r2SCAN run on tetragonal ZnCuRu2 (space group P4mm, no. 99) finished: reflectance (450 nm) = 66 %, reflectance (550 nm) = 65 %, reflectance (633 nm) = 63 %, reflectance (650 nm) = 63 %
HSE06 run on rhombohedral Ce2CS (space group R-3m, no. 166) finished: sizes of the largest moments within atomic spheres (Ce) = 0.94 μB
r2SCAN run on trigonal PdZn2K3F9 (space group P-3m1, no. 164) finished: electron density of states mass = 3.4 m_e, effective density of conduction states at 300 K = 1.6e+20 per cm³, distance to the next conduction band of its spin = 0.14 eV, hole mass = 3.2 m_e, hole density of states mass = 7.8 m_e, effective density of valence states at 300 K = 5.5e+20 per cm³
r²SCAN+rVV10 run on monoclinic Al5AgPo8 (space group C2, no. 5) finished: energy of formation = -0.2 eV/atom
r²SCAN+U+rVV10 run on cubic VAgCs2Br6 (space group Fm-3m, no. 225) finished: mean Bader basin volume (Cs) = 36.9 Å³, mean Bader basin volume (Ag) = 19.0 Å³, mean Bader basin volume (V) = 10.4 Å³, mean Bader basin volume (Br) = 34.5 Å³
r2SCAN run on Mg2NiIn2 (space group Ibam) finished: mean Bader charge (Mg) = 1.45 e, mean Bader charge (Ni) = -1.31 e, mean Bader charge (In) = -0.79 e
r2SCAN run on orthorhombic PtPdLa (space group Imma, no. 74) finished: absorption of a small sphere in water (400 to 700 nm) = 13 μm²/μm³, absorption of a small sphere in water (700 to 1350 nm) = 4.7 μm²/μm³
r2SCAN run on hexagonal Cu3Ni2Ti3 (space group P-62m, no. 189) finished: bulk modulus = 152 GPa
r²SCAN+rVV10 run on triclinic AlCdI4 (space group P-1, no. 2) finished: calculated band gap = 2.8 eV
r²SCAN+U run on monoclinic IrFeZn2O6 (space group P21/c, no. 14) finished: states at the Fermi level per eV per atom of its element (Zn 3d) = 0.008, states at the Fermi level per eV per atom of its element (Fe 3d) = 0.014, states at the Fermi level per eV per atom of its element (Ir 5d) = 0.58, states at the Fermi level per eV per atom of its element (O 2p) = 0.074
r2SCAN run on rhombohedral GaPdNiSr (space group R3m, no. 160) finished: calculated band gap = 0.0 eV
r²SCAN+rVV10 run on cubic CdDy2Te4 (space group Fd-3m, no. 227) finished: mean electron mass = 0.17 m_e
r2SCAN run on orthorhombic SnAuYS3 (space group Pnma, no. 62) finished: electrons per atom (filled shells, Y 4d) = 1.7, electrons per atom (filled shells, Au 5d) = 9.5, band centre from the valence band top (filled shells, Au 5d) = -4.12 eV, electrons per atom (filled shells, Sn 5s) = 1.8, band centre from the valence band top (filled shells, Sn 5s) = -5.88 eV, electrons per atom (filled shells, Sn 5p) = 1.7
r2SCAN run on trigonal Nd2O2Se (neodymium oxyselenide) (space group P-3m1, no. 164) finished: electrons per atom (filled shells, Nd 5d) = 1.4, band centre from the valence band top (filled shells, Nd 5d) = -2.98 eV, electrons per atom (filled shells, O 2p) = 4.9, band centre from the valence band top (filled shells, O 2p) = -2.83 eV, electrons per atom (filled shells, Se 4p) = 4.7, band centre from the valence band top (filled shells, Se 4p) = -1.47 eV
r2SCAN run on orthorhombic Cu4Sc2YSi4 (space group Immm, no. 71) finished: field gradient Vzz (Cu) = -1.38 ×10²¹ V/m², field gradient's asymmetry (Cu) = 0.71, quadrupole coupling size (Cu) = 7.35 MHz, highest NQR line (Cu) = 3.98 MHz
r2SCAN run on cubic HfCo2Ge (space group Fm-3m, no. 225) finished: interband ε2 (0.5 eV) = 7.7, interband ε2 (0.75 eV) = 6.0, interband ε2 (1 eV) = 6.2, interband ε2 (1.25 eV) = 8.5, interband ε2 (1.5 eV) = 8.6, interband ε2 (2 eV) = 13
r2SCAN run on Sc11Ni4Cu9 (space group Cmmm) finished: field gradient Vzz (Ni) = 4.47 ×10²¹ V/m², field gradient's asymmetry (Ni) = 0.32, quadrupole coupling size (Ni) = 17.5 MHz, highest NQR line (Ni) = 8.91 MHz
r²SCAN+rVV10 run on triclinic C26H30O10 (space group P-1, no. 2) finished: mean Bader charge (C) = 0.38 e, mean Bader charge (H) = 0.06 e, mean Bader charge (O) = -1.17 e
HSE06 run on monoclinic PdTa2Te6 (space group C2/m, no. 12) finished: calculated band gap = 0.0 eV
r²SCAN+rVV10 run on triclinic LiGeTe2 (space group P-1, no. 2) finished: distance to the next valence band = 0.03 eV
r²SCAN+rVV10 run on orthorhombic CaSr3As2N (space group Immm, no. 71) finished: net moment = 0.0 μB/atom
r2SCAN run on orthorhombic dicalcium stannide finished: gap slope with pressure = -141 meV/GPa, calculated gap slope with log volume = 4.29 eV, calculated least direct gap slope with log volume = 4.29 eV, hydrostatic bulk modulus = 30.4 GPa
r2SCAN run on tetragonal FeMnCuO4 (space group P4122, no. 91) finished: mean spins with what they induce (Mn) = 2.9 μB, mean spins with what they induce (Fe) = 4.9 μB
r²SCAN+rVV10 run on monoclinic GeSbS (space group C2/m, no. 12) finished: plasma frequency = 3.70 eV, rms Fermi velocity = 8.91 ×10⁵ m/s, resistivity times mean free path = 36.1 ×10⁻¹⁶ Ω m², lowest plasma frequency = 1.05 eV, highest plasma frequency = 6.02 eV, resistivity times mean free path along best axis = 15.4 ×10⁻¹⁶ Ω m²